DFT results

compound; case; method; remark; result
P21/c Hf0.5Zr0.5O2 with 6.25% of the cations replaced by Sb, charge-balanced by O vacancies at 1.56% site concentration; stress-free, one quasi-random Hf15Zr15Sb2O63 cell; DFT-PBEsol; -; "mean static permittivity (at fixed strain) 20.6; lowest principal static permittivity (at fixed strain) 17.5; middle principal static permittivity (at fixed strain) 21.5; highest principal static permittivity (at fixed strain) 22.8"
perovskite compound GdScO3; (001) film at -1% biaxial strain, space group P21/m, pseudocubic axes a ≤ b, single domain at 0 K and fixed strain; DFT-PBEsol; not checked against measurements; "mean static permittivity 25.4; static permittivity normal to the film 26.1; static permittivity along a 22.5; static permittivity along b 27.7; static permittivity along c 26.0"
lanthanum and fluorine co-doped monoclinic ZrO2 (P21/c) with cation-site and anion-site dopant fractions of 6.25% and 3.12% respectively; stress-free, one quasi-random Zr30La2O62F2 cell; DFT (r2SCAN); -; "mean static permittivity (at fixed strain) 20.7; lowest principal static permittivity (at fixed strain) 17.4; middle principal static permittivity (at fixed strain) 21.3; highest principal static permittivity (at fixed strain) 23.3"
Ge-substituted polar orthorhombic ZrO2 (6.25% of cation sites) with plane-by-plane dopant filling of adjacent cation planes normal to the Pca2_1 c axis; stress-free, Zr30Ge2O64 cell; r2SCAN+rVV10; -; "mean static permittivity (at fixed strain) 29.0; static permittivity along the long axis a (at fixed strain) 21.9; static permittivity along b (at fixed strain) 29.5; static permittivity along the polar axis c (at fixed strain) 35.6"
monoclinic (P21/c) ZrO2 with Y on 12.5% of the cation sites and Mo on 6.25% of the cation sites; stress-free, one quasi-random Zr26Y4Mo2O64 cell; DFT (LDA); -; "mean static permittivity (at fixed strain) 20.8; lowest principal static permittivity (at fixed strain) 16.7; middle principal static permittivity (at fixed strain) 21.8; highest principal static permittivity (at fixed strain) 23.9"
(Sc, Sb) co-doped rutile TiO2 with 2 Sc and 2 Sb on Ti sites in 8 formula units; lowest arrangement found, stress-free, space group C2/m, the ideal rutile cell's axes a ≤ b, single domain at 0 K and fixed strain; DFT-PBEsol; "the same calculation in r2SCAN+rVV10 missed its lab check; undoped rutile TiO2 comes out much too soft"; "mean static permittivity 42.8; static permittivity along a 47.5; static permittivity along b 47.5; static permittivity along c 33.5"
tetragonal (P42/nmc) HfO2:Be with Be at a cation-site fraction of 3.12% and compensating V_O at an O-site fraction of 1.56%; clamped to the polar phase's (111) plane at +2% biaxial strain, in its own lowest orientation, one quasi-random Hf31BeO63 cell; DFT (LDA); "the same calculation in r2SCAN+rVV10 missed its lab check; the tetragonal cell is distorted, and is tetragonal only on average"; "mean static permittivity (at fixed strain) 27.7; static permittivity normal to the film (at fixed strain, with its fourfold axis at about 55° to the film's normal) 23.9; lowest principal static permittivity (at fixed strain) 20.8; middle principal static permittivity (at fixed strain) 28.0; highest principal static permittivity (at fixed strain) 34.2"
monoclinic (P21/c) ZrO2 with Sn on 3.12% of the cation sites and uncompensated vacancies on 1.56% of the O sites; stress-free, one quasi-random Zr31SnO63 cell; DFT-PBEsol; not checked against measurements; "mean static permittivity (at fixed strain) 21.5; mean optical permittivity 5.45; lowest principal static permittivity (at fixed strain) 17.7; middle principal static permittivity (at fixed strain) 22.5; highest principal static permittivity (at fixed strain) 24.2"
anatase TiO2 with 2 Ca for Ti and 2 O vacancies in 8 formula units; lowest arrangement found, stress-free, space group P-1, the ideal anatase cell's axes a ≤ b, single domain at 0 K and fixed strain; DFT-PBEsol; "the same calculation in r2SCAN+rVV10 missed its lab check; the anatase cell is probably only metastable; the anatase cell is partly reconstructed"; "mean static permittivity 13.9; static permittivity along a 13.7; static permittivity along b 11.4; static permittivity along c 16.5"
TiO2 in the rutile structure with Ge occupying 6 of the Ti sites in 8 formula units; one quasi-random cell, stress-free, space group Imm2, the ideal rutile cell's axes a ≤ b, single domain at 0 K and fixed strain; DFT-PBEsol; "the same calculation in r2SCAN+rVV10 missed its lab check; a very soft mode makes the permittivity uncertain along one axis; functionals disagree over twofold along one direction; undoped rutile TiO2 comes out much too soft"; "mean static permittivity 108; static permittivity along a 153; static permittivity along b 153; static permittivity along c 18.7"
monoclinic (P21/c) ZrO2; clamped to the polar phase's (011) plane at +2% biaxial strain, in its own lowest orientation; DFT (r2SCAN); not checked against measurements; "mean static permittivity (at fixed strain) 22.8; static permittivity normal to the film (at fixed strain, with its long axis at about 45° to the film's normal, its twofold axis in the film's plane and the normal within its obtuse angle) 24.1; mean optical permittivity 5.08; lowest principal static permittivity (at fixed strain) 20.2; middle principal static permittivity (at fixed strain) 23.6; highest principal static permittivity (at fixed strain) 24.4"
monoclinic (P21/c) Hf0.5Zr0.5O2 with Ti on 12.5% of the cation sites; stress-free, one quasi-random Hf14Zr14Ti4O64 cell; DFT-PBEsol; -; "mean static permittivity (at fixed strain) 21.7; lowest principal static permittivity (at fixed strain) 17.0; middle principal static permittivity (at fixed strain) 22.9; highest principal static permittivity (at fixed strain) 25.3"
perovskite compound SrHfO3; (110) film at +2% biaxial strain, space group Pnma, pseudocubic axes a ≤ b, single domain at 0 K and fixed strain; r2SCAN+rVV10 with PBEsol's Born charges and ε∞; not checked against measurements; "mean static permittivity 31.8; static permittivity normal to the film 26.6; static permittivity along a 28.9; static permittivity along b 28.9; static permittivity along c 37.8"
HfO2:Ce (Pca2₁, Ce on 6.25% of cation sites); (111) film at -2% biaxial strain, one quasi-random Hf30Ce2O64 cell; DFT (LDA); not checked against measurements; "mean static permittivity (at fixed strain) 21.5; static permittivity normal to the film (at fixed strain) 22.8; mean optical permittivity 5.35; static permittivity along the long axis a (at fixed strain) 19.1; static permittivity along b (at fixed strain) 23.3; static permittivity along the polar axis c (at fixed strain) 22.2"
rutile TiO2 with 4 Sn for Ti in 8 formula units; one quasi-random cell, stress-free, space group Cm, the ideal rutile cell's axes a ≤ b, single domain at 0 K and fixed strain; DFT-PBEsol; "the same calculation in r2SCAN+rVV10 missed its lab check; the cell is polar, so this may be a frozen ferroelectric's response; undoped rutile TiO2 comes out much too soft"; "mean static permittivity 41.6; static permittivity along a 39.7; static permittivity along b 39.7; static permittivity along c 45.5"
monoclinic (P21/c) HfO2 with La on 9.38% of the cation sites and P on 9.38% of the cation sites; stress-free, one quasi-random Hf26La3P3O64 cell; DFT (r2SCAN); -; "mean static permittivity (at fixed strain) 20.7; lowest principal static permittivity (at fixed strain) 17.3; middle principal static permittivity (at fixed strain) 20.9; highest principal static permittivity (at fixed strain) 23.9"